{"compound": "α-cristobalite SiO2(101) surface with 4.9 single silanol groups per nm²", "system": "band of the antisymmetric Si-O stretch of O bonded to two Si (one mode per cell) at the reacting site before the step O-SiMe3* + WF6 → O-WF5* + SiMe3F (earlier: SiMe3(NMe2) binds at O-H and loses NMe2 as HNMe2), 1.6 nm² cell", "method": "r2SCAN+rVV10", "remark": "not checked against measurements", "IR intensity per cell from the dynamic dipole normal to the surface [km/mol]": 390}
{"compound": "clean Si(001)-2×1", "system": "band of the wag of GeH2 bonded to two Ge (one mode per cell) at the reacting site after the step Ge2H6(g) → Ge2H5* + H* (at the two atoms of one dimer (bare Si and bare Ge)), 2.4 nm² cell", "method": "r2SCAN+rVV10", "remark": "not checked against measurements; the product may have lower forms", "IR intensity per cell from the dynamic dipole normal to the surface [km/mol]": 4.6}